formula	symmetry	system	theory	remark	result
Mg7Zn2Fe21O39N	P1	-	r²SCAN	-	formation energy -1.9 eV/atom
HfTiMnNiSi2	P2_1/m, #11	-	optB88-vdW	-	largest atomic moment 1.65 μB; magnetisation 0.00 T; size of the spin polarisation at Fermi level 0.00 %; lead of parallel spins over the best other order -26 meV per magnetic atom
InVO4	I41/a	(114) surface	r²SCAN	-	surface energy 0.8 J/m2
Cu2VO3	C2/m, #12	-	r2SCAN+U	-	volume 12 Å³/atom
Cr3Se4	R-3, #148	-	r²SCAN	-	volume 22 Å³/atom
NiAl3O4(OH)4	P-1, #2	-	r²SCAN	-	shear modulus 66 GPa; Young's modulus 170 GPa
AuCrF3	P4mm, #99	-	r2SCAN+U	-	formation energy -2.4 eV/atom
V3Mn20C6	I4/mmm, #139	-	r²SCAN	the magnetic order is undecided	largest atomic moment 2.68 μB; magnetisation 0.78 T; size of the spin polarisation at Fermi level 20 %
4H-BaRhO3	P6_3/mmc, #194	-	GGA-PBEsol	-	shear modulus 54 GPa; Young's modulus 141 GPa
Fe2TiSb	Fm-3m	(111) surface	r²SCAN	-	work function 4.3 eV
Ca3Co3Fe2O12	Ia-3d, #230	-	r2SCAN+U	-	largest atomic moment 3.83 μB; magnetisation 0.25 T
HgTeS3	P21	-	r²SCAN	-	formation energy 0.0 eV/atom
Cr2Cu5Ga3	Pmmm, #47	-	r²SCAN	-	net magnetic moment 0.0 μB/atom
MgBe8P6	R-3m, #166	-	r²SCAN	-	net magnetic moment 0.0 μB/atom
Zr3CoZn	P4mm, #99	no spin	r²SCAN	-	formation energy -0.2 eV/atom
(1 0 3)-oriented Nb2Fe surface	I4/mmm, #139	-	GGA-PBEsol	-	work function 4.3 eV